Relaxed structures from a DFT study of Ge on Ga's site at the As core of the 90° Shockley partial in GaAs (F-43m)

They can include metastable forms and reference structures, such as a clean host or a free molecule. Learned potentials proposed many of the starting structures, and made any amorphous part.

The defect in the dipole's cell (As288Ga287Ge, charge -2, net moment 1 μB), relaxed in r2SCAN:
576
Lattice="19.6274 -19.6999 0.0151 21.968 19.6999 -0.0305 0 0 16.0337" pbc="T T T"
As 20.439 -16.829 0.045
Ga 22.725 -16.001 0.033
As 15.672 -13.549 0.036
As 22.622 -13.545 0.019
Ga 17.991 -12.722 0.031
Ga 24.901 -12.688 0.004
As 10.982 -10.265 0.035
As 17.963 -10.258 0.019
Ga 13.312 -9.424 0.012
Ga 20.282 -9.439 0.01
As 20.316 -6.979 0.004
Ga 8.597 -6.12 0.028
Ga 15.698 -6.142 0.005
As 8.506 -3.662 0.031
As 36.19 -3.735 0.027
Ga 31.743 -2.962 0.044
Ga 3.818 -2.869 0.037
As 18.527 -0.422 -0.007
As 38.181 -0.418 0.04
As 35.428 2.794 0.048
As 7.635 2.878 -0.007
Ga 30.605 3.601 0.038
Ga 37.735 3.683 0.031
Ga 16.644 3.758 -0.009
As 30.605 6.094 0.015
As 16.712 6.194 -0.007
As 23.586 6.16 -0.012
Ga 32.946 6.938 0.019
Ga 19.005 7.001 -0.011
Ga 25.92 6.968 -0.008
As 19.022 9.449 -0.004
As 25.95 9.431 -0.002
Ga 14.426 10.218 0.004
Ga 21.323 10.266 -0.005
Ga 28.278 10.254 0.01
As 14.388 12.656 0.028
As 21.284 12.719 0.003
As 28.249 12.72 0.003
Ga 16.66 13.498 0.018
Ga 23.588 13.541 0.002
As 23.482 15.994 0.006
Ga 18.843 16.838 0.029
As 3.485 -0.417 0.111
Ga 35.809 0.316 0.104
Ga 1.154 0.415 0.07
Ga 7.918 0.396 0.069
Ga 13.887 0.623 0.268
As 32.248 -0.668 0.374
Ga 11.647 0.612 1.307
As 12.239 -3.57 1.859
As 28.721 -0.476 1.901
Ga 24.326 0.419 1.913
As 10.973 2.933 1.898
Ga 8.709 7.018 1.943
Ga 19.283 -15.993 2.047
As 19.17 -13.538 2.032
As 26.051 -13.504 1.992
Ga 14.467 -12.76 2.041
Ga 21.473 -12.72 2.021
As 14.464 -10.271 2.024
As 21.434 -10.264 2.012
As 28.312 -10.251 1.977
Ga 30.623 -9.49 1.986
Ga 9.819 -9.397 2.039
Ga 16.796 -9.439 2.025
Ga 23.735 -9.436 2.004
As 30.613 -7.063 1.98
As 16.835 -6.968 2.023
As 23.757 -6.985 1.997
As 9.829 -6.902 2.027
Ga 19.17 -6.153 2.01
Ga 26.062 -6.177 1.983
Ga 12.176 -6.054 1.952
As 5.031 -3.674 2.048
As 19.298 -3.692 2.01
As 26.147 -3.725 1.975
Ga 21.635 -2.857 1.987
Ga 28.449 -2.928 1.959
Ga 14.68 -2.809 1.98
As 21.963 -0.409 1.973
Ga 17.495 0.415 2.022
Ga 39.305 0.421 2.031
As 4.246 2.871 2.021
As 17.717 2.874 1.995
As 24.64 2.868 1.97
Ga 20.02 3.705 1.992
Ga 27.022 3.652 1.971
Ga 6.498 3.755 1.972
Ga 13.215 3.824 1.964
As 34.104 6.048 2.021
As 27.094 6.128 1.988
As 13.273 6.243 1.991
As 20.128 6.162 1.994
Ga 29.445 6.933 2.026
Ga 15.575 6.994 1.997
Ga 22.44 6.987 1.994
As 15.579 9.43 2.005
As 22.474 9.445 2.001
As 29.465 9.425 2.013
Ga 17.868 10.251 2.002
Ga 24.791 10.268 2.003
As 17.832 12.7 2.008
As 24.764 12.729 2.009
Ga 20.121 13.529 2.008
Ga 27.083 13.565 2.013
As 20.01 15.978 2.011
Ga 22.293 16.819 2.007
As 21.994 19.275 2.019
As 16.984 -16.825 2.055
Ga 32.9 -6.25 2.067
As 32.839 -3.806 2.1
Ge 35.092 -2.868 2.058
Ga 7.35 -2.795 2.08
As 34.678 -0.474 2.14
As 15.208 -0.399 2.057
Ga 4.673 0.423 2.096
As 31.716 2.725 2.073
Ga 34.168 3.529 2.051
As 7.053 -0.339 2.219
Ga 31.034 0.312 2.193
As 11.757 -0.361 3.635
As 29.48 -3.907 3.938
Ga 11.191 -2.75 3.92
Ga 27.639 0.383 3.887
Ga 9.862 3.803 3.928
As 9.85 6.234 3.938
Ga 22.732 -15.999 4.042
As 15.685 -13.546 4.041
As 22.621 -13.546 4.026
Ga 18 -12.721 4.034
Ga 24.911 -12.722 4.011
As 10.981 -10.27 4.038
As 17.97 -10.26 4.024
As 24.866 -10.275 4.004
Ga 27.162 -9.473 3.986
Ga 13.302 -9.395 4.018
Ga 20.286 -9.442 4.016
As 20.32 -6.984 4.009
As 27.158 -7.041 3.985
As 13.32 -6.903 3.992
Ga 29.467 -6.317 3.981
Ga 22.631 -6.154 3.998
Ga 15.675 -6.111 4.025
Ga 8.675 -6.007 4.039
As 22.746 -3.7 3.99
As 36.229 -3.741 4.049
As 15.772 -3.643 4.03
As 8.702 -3.498 4.045
Ga 3.788 -2.878 4.041
Ga 25.061 -2.878 3.975
Ga 18.153 -2.848 4.011
As 3.461 -0.422 4.044
As 25.331 -0.427 3.959
Ga 1.141 0.417 4.042
Ga 14.054 0.398 4.044
Ga 20.858 0.423 4.006
Ga 35.977 0.352 4.004
As 28.153 2.812 3.997
As 35.455 2.806 4.043
As 14.287 2.873 3.952
As 21.154 2.875 3.991
As 7.58 2.997 4
Ga 16.582 3.69 3.993
Ga 23.491 3.7 3.979
Ga 37.753 3.692 4.024
As 16.682 6.146 4
As 30.601 6.076 4.049
As 23.599 6.163 3.991
Ga 32.945 6.93 4.021
Ga 12.14 7.023 3.993
Ga 18.981 6.973 3.999
Ga 25.934 6.98 3.989
As 12.13 9.448 3.993
As 19.008 9.428 4.005
As 25.973 9.453 4.001
Ga 14.436 10.214 4.013
Ga 21.31 10.255 4.006
Ga 28.306 10.295 4.01
As 14.411 12.644 4.039
As 21.272 12.709 4.014
As 28.309 12.78 4.01
Ga 16.679 13.495 4.011
Ga 23.575 13.533 4.011
As 23.459 15.986 4.015
Ga 18.882 16.835 4.015
As 20.442 -16.827 4.052
Ga 31.699 -3.009 4.145
As 18.512 -0.404 4.066
As 38.302 -0.419 4.077
Ga 30.59 3.576 4.071
Ga 8.083 0.61 4.304
As 31.207 -0.612 4.542
Ga 10.319 0.602 5.336
As 28.911 -0.615 5.709
Ga 28.444 -3.009 5.927
As 10.947 2.926 5.909
As 19.167 -13.539 6.043
As 26.047 -13.505 6.029
Ga 14.507 -12.711 6.04
Ga 21.472 -12.722 6.033
As 21.432 -10.266 6.022
As 28.309 -10.259 5.991
As 14.483 -10.24 6.02
Ga 30.61 -9.473 6.012
Ga 9.82 -9.401 6.04
Ga 16.812 -9.428 6.025
Ga 23.732 -9.44 6.006
As 16.848 -6.966 6.014
As 23.754 -6.991 6.002
As 30.601 -7.048 6.009
As 9.828 -6.907 6.04
Ga 19.179 -6.153 6.012
Ga 26.06 -6.194 5.99
Ga 12.173 -6.055 6.016
As 5.003 -3.702 6.035
As 19.305 -3.697 6.002
As 26.137 -3.749 5.976
As 12.226 -3.566 6.012
Ga 21.639 -2.864 5.995
Ga 7.309 -2.814 6.029
As 21.962 -0.416 6.002
As 34.855 -0.421 6.014
Ga 24.277 0.435 5.973
As 4.238 2.875 6.035
As 17.695 2.869 6.002
As 24.621 2.88 5.99
Ga 13.236 3.72 5.966
Ga 20.014 3.693 5.993
Ga 26.988 3.689 5.974
Ga 34.26 3.666 6.046
Ga 6.501 3.755 6.03
As 34.159 6.138 6.027
As 13.261 6.169 5.982
As 20.123 6.154 6.001
As 27.081 6.154 6
Ga 8.711 7.005 5.959
Ga 15.556 6.973 6.003
Ga 22.438 6.976 5.996
Ga 29.432 6.956 6.029
As 15.572 9.416 6.017
As 22.469 9.435 6.007
As 29.459 9.44 6.02
Ga 17.862 10.249 6.007
Ga 24.787 10.254 6.006
As 17.828 12.7 6.019
As 24.753 12.713 6.012
Ga 20.119 13.534 6.021
Ga 27.069 13.544 6.008
As 20.006 15.983 6.03
Ga 22.294 16.824 6.027
As 16.977 -16.824 6.07
Ga 19.278 -15.996 6.059
Ga 32.896 -6.265 6.056
As 32.859 -3.843 6.095
Ga 35.056 -2.869 6.053
Ga 14.636 -2.78 6.057
As 6.763 -0.403 6.107
Ga 4.484 0.412 6.082
Ga 17.319 0.423 6.064
Ga 39.365 0.43 6.08
As 31.918 2.82 6.085
As 22.063 19.287 6.056
As 14.926 -0.329 6.196
Ga 32.535 0.419 6.293
As 10.206 -0.388 7.643
Ga 27.872 0.402 7.818
Ga 10.815 -2.776 7.922
As 25.473 -0.421 7.904
As 28.191 2.844 7.949
Ga 9.876 3.773 7.928
As 22.626 -13.541 8.037
Ga 17.997 -12.716 8.048
Ga 24.905 -12.682 8.021
As 10.981 -10.261 8.049
As 17.967 -10.253 8.035
As 24.872 -10.242 8.013
Ga 13.312 -9.422 8.028
Ga 20.285 -9.436 8.026
Ga 27.174 -9.444 7.995
As 20.318 -6.976 8.02
As 27.184 -7.004 7.997
As 13.351 -6.946 8
Ga 22.635 -6.152 8.008
Ga 29.485 -6.218 8.007
Ga 8.596 -6.119 8.046
Ga 15.698 -6.141 8.022
As 29.52 -3.781 7.977
As 8.505 -3.662 8.049
As 15.824 -3.684 8.012
As 22.757 -3.693 7.998
As 36.211 -3.749 8.034
Ga 18.182 -2.867 8.012
Ga 25.079 -2.863 7.976
As 18.525 -0.421 8.01
Ga 20.844 0.426 7.99
As 7.634 2.878 8.01
As 21.14 2.876 8.002
As 14.363 3.004 8.003
Ga 30.61 3.601 8.05
Ga 23.476 3.705 7.993
Ga 37.751 3.697 8.048
Ga 16.643 3.759 8.007
As 30.606 6.094 8.028
As 9.844 6.207 7.958
As 16.711 6.195 8.009
As 23.584 6.162 8.006
Ga 32.946 6.942 8.029
Ga 12.14 6.987 7.982
Ga 19.003 7.006 8.006
Ga 25.919 6.969 8.008
As 12.134 9.417 7.987
As 25.949 9.433 8.016
As 19.018 9.454 8.015
Ga 14.428 10.223 8.021
Ga 21.321 10.268 8.013
Ga 28.277 10.255 8.025
As 21.281 12.72 8.024
As 28.247 12.721 8.02
Ga 16.672 13.512 8.02
Ga 23.586 13.541 8.021
As 23.478 15.993 8.028
Ga 18.842 16.819 8.034
As 20.443 -16.828 8.067
Ga 22.728 -15.998 8.052
As 15.68 -13.539 8.052
Ga 31.807 -2.999 8.123
Ga 3.816 -2.871 8.058
As 3.497 -0.417 8.138
As 38.22 -0.425 8.052
Ga 35.875 0.347 8.082
Ga 1.173 0.418 8.11
Ga 7.917 0.396 8.088
As 35.446 2.813 8.056
As 14.398 12.658 8.052
Ga 13.887 0.622 8.285
As 32.293 -0.648 8.474
Ga 11.647 0.612 9.324
As 12.239 -3.57 9.876
As 28.716 -0.472 9.895
Ga 24.32 0.421 9.928
As 10.974 2.933 9.914
As 19.17 -13.537 10.049
As 26.049 -13.506 10.009
Ga 21.473 -12.719 10.038
As 14.464 -10.268 10.04
As 21.435 -10.263 10.028
As 28.306 -10.257 9.995
Ga 30.616 -9.499 10.001
Ga 16.796 -9.437 10.041
Ga 23.735 -9.435 10.02
As 30.605 -7.077 9.996
As 16.835 -6.967 10.04
As 23.759 -6.984 10.012
As 9.829 -6.902 10.044
Ga 19.171 -6.153 10.026
Ga 26.063 -6.174 9.998
Ga 12.177 -6.053 9.969
As 19.298 -3.692 10.025
As 26.148 -3.721 9.986
Ga 21.636 -2.857 10.001
Ga 28.452 -2.928 9.975
Ga 14.68 -2.809 9.997
As 34.655 -0.51 10
As 21.96 -0.409 9.988
Ga 17.495 0.416 10.04
As 4.246 2.869 10.041
As 17.717 2.875 10.012
As 24.638 2.869 9.985
Ga 20.02 3.708 10.01
Ga 27.021 3.653 9.986
Ga 6.497 3.753 9.99
Ga 13.215 3.824 9.981
As 27.093 6.129 10.003
As 34.102 6.056 10.032
As 13.273 6.242 10.008
As 20.126 6.166 10.013
Ga 29.444 6.937 10.038
Ga 8.706 7.013 9.959
Ga 15.576 6.995 10.013
Ga 22.439 6.989 10.012
As 15.579 9.43 10.022
As 22.471 9.447 10.021
As 29.464 9.427 10.027
Ga 17.865 10.265 10.022
Ga 24.789 10.269 10.021
As 17.82 12.712 10.031
As 24.761 12.729 10.029
Ga 20.11 13.535 10.028
Ga 27.081 13.564 10.031
As 19.999 15.983 10.036
Ga 22.281 16.817 10.03
As 21.984 19.273 10.046
As 16.984 -16.825 10.075
Ga 19.283 -15.993 10.067
Ga 14.467 -12.756 10.056
Ga 9.82 -9.397 10.056
Ga 32.884 -6.26 10.089
As 32.859 -3.84 10.142
As 5.028 -3.675 10.068
Ga 35.097 -2.902 10.055
Ga 7.349 -2.796 10.098
As 15.208 -0.398 10.074
Ga 4.678 0.422 10.122
Ga 39.291 0.417 10.063
As 31.709 2.742 10.094
Ga 34.166 3.541 10.053
As 7.056 -0.34 10.241
Ga 31.007 0.345 10.247
As 11.757 -0.361 11.653
Ga 11.191 -2.751 11.937
Ga 27.641 0.379 11.896
Ga 9.863 3.801 11.945
As 22.618 -13.548 12.043
Ga 24.908 -12.725 12.028
As 17.968 -10.261 12.041
As 24.861 -10.278 12.021
Ga 27.156 -9.478 12.003
Ga 13.302 -9.394 12.035
Ga 20.285 -9.443 12.032
As 20.319 -6.985 12.025
As 27.15 -7.047 12.002
As 13.321 -6.902 12.009
Ga 29.458 -6.326 11.994
Ga 22.631 -6.155 12.014
Ga 15.676 -6.111 12.042
As 29.452 -3.917 11.962
As 22.745 -3.7 12.003
As 15.773 -3.643 12.047
Ga 25.059 -2.877 11.987
Ga 18.154 -2.848 12.027
As 25.331 -0.426 11.97
Ga 20.861 0.423 12.024
Ga 35.811 0.377 12.008
As 28.15 2.812 12.012
As 14.288 2.873 11.969
As 21.154 2.875 12.007
As 7.581 2.996 12.018
Ga 16.582 3.691 12.01
Ga 23.492 3.699 11.996
Ga 37.748 3.692 12.038
As 16.682 6.147 12.017
As 9.85 6.232 11.954
As 23.599 6.163 12.008
Ga 32.945 6.93 12.038
Ga 12.139 7.021 12.009
Ga 18.979 6.979 12.017
Ga 25.935 6.979 12.007
As 12.129 9.445 12.008
As 19.003 9.435 12.025
As 25.973 9.452 12.017
Ga 14.435 10.213 12.03
Ga 21.306 10.259 12.025
Ga 28.306 10.294 12.027
As 21.265 12.713 12.033
As 28.309 12.779 12.027
Ga 16.672 13.525 12.041
Ga 23.569 13.534 12.03
As 23.452 15.987 12.037
Ga 18.844 16.825 12.042
As 20.44 -16.829 12.071
Ga 22.73 -16 12.061
As 15.68 -13.546 12.057
Ga 17.997 -12.722 12.05
As 10.982 -10.27 12.055
Ga 8.676 -6.008 12.056
As 36.212 -3.732 12.078
As 8.703 -3.5 12.062
Ga 31.676 -3.039 12.133
Ga 3.783 -2.879 12.061
As 3.454 -0.423 12.064
As 18.513 -0.403 12.084
As 38.179 -0.425 12.055
Ga 1.131 0.414 12.064
Ga 14.055 0.398 12.061
As 35.434 2.833 12.054
Ga 30.579 3.597 12.088
As 30.597 6.09 12.064
As 14.413 12.637 12.054
Ga 8.086 0.609 12.323
As 31.164 -0.636 12.531
Ga 10.321 0.602 13.354
As 28.893 -0.632 13.724
Ga 28.422 -3.026 13.95
As 10.949 2.927 13.927
As 26.045 -13.507 14.045
Ga 21.466 -12.727 14.049
As 21.427 -10.27 14.039
As 28.305 -10.264 14.007
As 14.482 -10.242 14.037
Ga 30.607 -9.48 14.025
Ga 16.81 -9.429 14.043
Ga 23.727 -9.445 14.023
As 30.592 -7.058 14.023
As 16.848 -6.968 14.031
As 23.747 -6.995 14.019
Ga 19.18 -6.154 14.028
Ga 26.052 -6.201 14.007
Ga 12.173 -6.056 14.033
As 26.118 -3.755 13.994
As 19.306 -3.698 14.019
As 12.227 -3.567 14.029
Ga 21.642 -2.865 14.012
Ga 35.018 -2.86 14.047
Ga 7.31 -2.815 14.045
As 21.969 -0.417 14.019
As 34.761 -0.417 14.046
Ga 24.288 0.431 13.993
As 17.696 2.869 14.019
As 24.622 2.877 14.007
Ga 13.237 3.72 13.984
Ga 20.015 3.692 14.01
Ga 26.989 3.686 13.994
Ga 6.501 3.753 14.046
As 34.154 6.135 14.047
As 13.26 6.169 13.999
As 20.123 6.153 14.016
As 27.082 6.151 14.018
Ga 8.709 7.001 13.975
Ga 15.556 6.972 14.021
Ga 22.439 6.975 14.013
Ga 29.431 6.958 14.05
As 15.571 9.415 14.035
As 22.47 9.435 14.022
As 29.459 9.441 14.038
Ga 17.859 10.254 14.032
Ga 24.788 10.253 14.023
As 17.82 12.707 14.043
As 24.753 12.712 14.027
Ga 20.111 13.539 14.041
Ga 27.069 13.542 14.025
Ga 22.282 16.827 14.048
As 16.962 -16.828 14.084
Ga 19.268 -16.002 14.074
As 19.16 -13.544 14.059
Ga 14.503 -12.715 14.059
Ga 9.821 -9.403 14.058
As 9.829 -6.909 14.058
Ga 32.886 -6.272 14.058
As 32.833 -3.855 14.099
As 5.004 -3.704 14.051
Ga 14.637 -2.78 14.074
As 6.763 -0.404 14.124
Ga 4.485 0.41 14.096
Ga 17.32 0.423 14.082
Ga 39.286 0.416 14.062
As 31.894 2.835 14.094
As 4.239 2.873 14.052
Ga 34.24 3.661 14.071
As 19.993 15.99 14.053
As 22.01 19.286 14.057
As 14.927 -0.329 14.213
Ga 32.406 0.422 14.303
As 10.206 -0.389 15.66
Ga 27.891 0.394 15.847
Ga 10.816 -2.777 15.938
As 25.485 -0.425 15.927
Ga 9.876 3.774 15.946
As 24.866 -10.249 16.03
Ga 27.167 -9.455 16.011
As 27.169 -7.02 16.015
As 13.351 -6.947 16.017
Ga 22.633 -6.154 16.026
Ga 29.467 -6.241 16.02
As 29.487 -3.817 15.996
As 15.825 -3.684 16.029
As 22.754 -3.694 16.018
Ga 18.183 -2.867 16.028
Ga 25.077 -2.865 15.999
Ga 20.848 0.424 16.007
As 28.191 2.841 15.969
As 21.141 2.874 16.018
As 14.363 3.004 16.02
Ga 23.478 3.703 16.011
As 9.843 6.207 15.975
Ga 12.14 6.987 16
As 12.132 9.417 16.003
